Compound, Case, Method, Remark, "log10 of the site-normalised net rate (s⁻¹) at 150 °C, parallel reactions not considered", "log10 of the site-normalised net rate (s⁻¹) at 250 °C, parallel reactions not considered", "log10 of the site-normalised net rate (s⁻¹) at 350 °C, parallel reactions not considered"
pristine Ru(0001), "reaction [C2H3O2]* + HfCp(OMe)3 → OMe* + [C2H3O2]Hf(C5H5)(OMe)2* (HfCp(OMe)3 = (cyclopentadienyl)trimethoxohafnium) at a full inhibitor layer of acetic acid (bound by AcOH → C2H3O2* + ½ H2; 7.6 per nm²), 10 Pa gas pressure, 1.57 nm² cell", transition-state theory on rev-vdW-DF2//r2SCAN+rVV10, "not checked against measurements; from a constrained structure, not a true saddle; its electronic state is in doubt; the final products' energy is unknown; with estimated vibrations", -64.3, -53.1, -45.4
amorphous HfO2 with 6.7 OH/nm², "reaction O-[C6H11]* + HfCp(NMe2)3 → O-Hf(C5H5)(NMe2)2* + [C6H11]NMe2 (HfCp(NMe2)3 = (cyclopentadienyl)tris(dimethylamido)hafnium) at a full inhibitor layer of 3-hexyne (bound by hexyne + H* → C6H11*; 2.5 per nm²), less one molecule per cell,, 10 Pa gas pressure, 1.19 nm² cell", transition-state theory on HSE06-D3(BJ)//r2SCAN+rVV10, not checked against measurements; an unconfirmed saddle; one patch of a glass that a learned potential made; with estimated vibrations, -12.4, -10.8, -9.6